First-principles data

LaPt4CuAl2 (C2/m, #12)
functional: r2SCAN
volume: 17 Å³/atom

Hf5Pd3 (P4/mmm, #123), (110) surface, 9.1 Å thin film
functional: PBEsol
surface energy: 1.9 J/m2

B20 FeSi, silver substitutional on iron, substituted fraction x = 1/32
functional: MACE-MPA-0 (machine-learned potential)
substitution energy: 2.4 eV

fischesserite (Ag3AuSe2)
functional: optB86b-vdW
computed gap between filled and empty levels: 0.000 eV

V4N2PAs (P-6m2), (11-20) surface, 6.0 Å film
functional: r2SCAN
density of states within about 0.2 eV of the Fermi level: 0.807 states/eV per atom

In2CdGeSe4 (I-42m, #121)
functional: PBEsol
volume: 25 Å³/atom

MgSc2Ir (P4/mmm), (110) surface, 17.6 Å film
functional: rev-vdW-DF2
work function: 3.6 eV

In2GaTeSe2 (Cm, #8)
functional: LDA
computed band gap: 0.3 eV

1T-VSe2 (P-3m1, #164), bismuth substitutional on selenium, substituted fraction x = 1/18
functional: MACE-MPA-0 (machine-learned potential)
remark: doubtful: it includes the strain energy of another functional's geometry
substitution energy: 1.5 eV

FrLiZnPo2 (I-4m2, #119), (100) surface, 6.8 Å thin film
functional: r2SCAN+D3(BJ)-ATM
electron affinity: 3.0 eV

Pt4Ni3Al2 (C2/m), Co substituting for Pt (next to 4 Al, 4 Ni and 4 Pt), 1 in 16
functional: PBEsol
density of states within about 0.4 eV of the Fermi level: 0.957 states/eV per atom
spin polarisation near the Fermi level: -17.48 %
net spin moment of the cell: 4.05 μB
largest spin moment on one atom: 1.414 μB

Hf3TaN4 (Pmm2, #25), zirconium substitutional on hafnium (site 2 of 3), substituted fraction x = 1/12
functional: MS-B86bl
remark: doubtful: it includes the strain energy of another functional's geometry
substitution energy: -0.1 eV

Ba2Ir2SnSi (P4mm, #99), bismuth substitutional on tin, substituted fraction x = 1/4
functional: PBEsol
substitution energy: 0.6 eV

Ag2SbAlTe4 (I-4, #82), lead substitutional on silver (site 2 of 2), substituted fraction x = 1/10
functional: PBEsol
remark: doubtful
substitution energy: 0.7 eV

Pb3SnSe2Te2 (Cm)
functional: r2SCAN
remark: doubtful
hole mass (harmonic mean over directions): 0.167 m_e

Fe6Ga2N (P4/mmm, #123), sulfur substitutional on nitrogen, substituted fraction x = 1/4
functional: OFR2
density of states within about 0.4 eV of the Fermi level: 0.727 states/eV per atom
spin polarisation near the Fermi level: -25.05 %
net spin moment of the cell: 53.73 μB
largest spin moment on one atom: 2.530 μB

Cu2I3 (Cc, #9)
functional: r2SCAN
volume: 31 Å³/atom

CaAgRhH6 (F-43m, #216), sodium substitutional on calcium, substituted fraction x = 1/8
functional: r2SCAN+rVV10
remark: doubtful: the moment doesn't fit the electron count, so bands are partly filled on this k-mesh
net spin moment of the cell: 0.786 μB
largest spin moment on one atom: 0.041 μB

Hf2ZrPt2Se10 (Cm, #8)
functional: PET-MAD-S 1.6+D3(BJ) (machine-learned potential)
shear modulus (Hill average): 16.10 GPa
Young's modulus (Hill average): 40.51 GPa
highest zone-centre vibration of the computed cell: 244.7 cm⁻¹
energy of mixing from Hf3Pt2Se10 and Zr3Pt2Se10 in the C2/m structure: -0.869 meV/atom
Poisson's ratio (Hill average): 0.258

CaC6 (P6_3/mmc, #194), neutral native calcium interstitial, 42-atom supercell
functional: r2SCAN
remark: doubtful: the cell, or its vacuum, may be too small for this result
density of states within about 0.4 eV of the Fermi level: 0.168 states/eV per atom

Ru3Ge7 (Im-3m, #229), neutral missing ruthenium atom, 40-atom supercell
functional: r2SCAN
mean outward shift of the defect site's first shell of neighbours: 0.049 Å
largest shift of a host atom: 0.246 Å

PuSb (Fm-3m), (001) surface, 12.3 Å film
functional: PBEsol+SOC
density of states within about 0.2 eV of the Fermi level: 3.644 states/eV per atom
largest spin moment on one atom: 4.702 μB
largest orbital moment on one atom, in size: 3.040 μB

ordered SnS0.25Se1.75 (Cm, #8), 2D form, 2 ML
functional: PBEsol
computed band gap: 0.7 eV

Ag2ZnSiTe4 (I-4, #82), iodine substitutional on tellurium, substituted fraction x = 1/20
functional: r2SCAN
net spin moment of the cell: 1 μB
largest spin moment on one atom: 0.294 μB

YSc2Hf3N6 (C2/m)
functional: r2SCAN+D3(BJ)+SOC
density of states within about 0.4 eV of the Fermi level: 0.233 states/eV per atom

ordered Hf0.75Zr0.25O2 (Pm, #6), neutral missing zirconium atom, 48-atom supercell
functional: PBEsol
remark: doubtful: the moment doesn't fit the electron count, so bands are partly filled on this k-mesh
net spin moment of the cell: 3.886 μB
largest spin moment on one atom: 0.658 μB

NiSe2V2O10 (P-1), neutral O vacancy (site 5 of 5), 30-atom cell
functional: HSE06
computed gap between filled and empty levels: 2.476 eV
net spin moment of the cell: 6 μB
largest spin moment on one atom: 1.747 μB

ZrSeTe, Bi substituting for Se in a sheet, 1 in 12
functional: MS-PBEl
remark: doubtful: it includes the strain energy of another functional's geometry
substitution energy: 2.3 eV

Ta2RhC (R-3m, #166), molybdenum substitutional on tantalum, substituted fraction x = 1/14
functional: r2SCAN+SOC
density of states within about 0.4 eV of the Fermi level: 0.512 states/eV per atom

SrHfPt (P4/nmm, #129), (100) surface, 11.7 Å thin film
functional: LDA
remark: doubtful: it includes the strain energy of another functional's geometry
surface energy: 1.5 J/m2

Sr3Cu2Ga7 (C2/m, #12), (100) surface, 4.6 Å thin film
functional: optB88-vdW
work function: 2.9 eV

SrIrSi (P4/nmm, #129), (100) surface, 6.1 Å thin film
functional: r2SCAN
mean distance to the nearest neighbour: 2.565 Å
distance between the film's outermost nuclei: 4.914 Å
shortest distance between two atoms: 2.300 Å